Calculated properties

According to HSE06+D3, AlInGa6Te6S2 [Cm] has an energy of mixing from InGa3Te3S and AlGa3Te3S in the P3m1 structure of -7.732 meV/atom.